Computed values

| compound | space group | system | method | remark | result |
|---|---|---|---|---|---|
| tetragonal Ba2MoWO8 | I-4 | - | PBEsol | doubtful | hole effective mass mh* harmonically averaged over directions 2.935 m₀ |
| tetragonal MgCu2TiTe4 | I-4 | - | LDA | doubtful | hole effective mass mh* harmonically averaged over directions 0.738 m₀ |
| hexagonal Mg2LaZnSb3 | P63/mmc | - | PBEsol | - | hole effective mass mh* harmonically averaged over directions 0.111 m₀ |
| monoclinic ScAg3As2O8 | C2/m | (100) biaxial strain, ε = +0.8% | r²SCAN | doubtful | hole effective mass mh* harmonically averaged over directions 3.598 m₀ |
| Au2Al2GeO6 | C2/m | - | LDA | - | hole effective mass mh* harmonically averaged over directions 1.838 m₀ |
| rhombohedral As2SSe2 | R-3m | uniaxial strain ∥ [11-20]: +2.4%, transverse dimensions constant | vdW-DF-C09 | - | hole effective mass mh* harmonically averaged over directions 0.391 m₀ |
| monoclinic Cu2CdSiSSe3 | Cm | - | r²SCAN | - | hole effective mass mh* harmonically averaged over directions 0.387 m₀; Voigt–Reuss–Hill shear modulus 26.89 GPa; E_Hill 71.57 GPa; polycrystalline Poisson's ratio ν (Hill average) 0.331; longitudinal wave velocity of the polycrystalline aggregate 4.532 km/s |
| Ag6AsPO8 | R3 | -4.5% biaxial strain in the (10-10) plane, other dimensions held | PBEsol | doubtful | hole effective mass mh* harmonically averaged over directions 2.437 m₀ |
| rhombohedral Ga3Al5P7As | R3m | (0001) biaxial strain, ε = -0.75% | r²SCAN | - | hole effective mass mh* harmonically averaged over directions 0.386 m₀; E_strain 1.542 meV per atom; average in-plane normal stress (+ tensile, − compressive) -1.558 GPa |
| orthorhombic Cs2YbBrCl3 | Cmme | - | r²SCAN | doubtful | hole effective mass mh* harmonically averaged over directions 1.326 m₀ |
| PS3F | Pc | - | SOGGA11 | - | hole effective mass mh* harmonically averaged over directions 1.644 m₀ |
| monoclinic InSnS3 | C2/m | - | rev-vdW-DF2 | - | hole effective mass mh* harmonically averaged over directions 0.659 m₀ |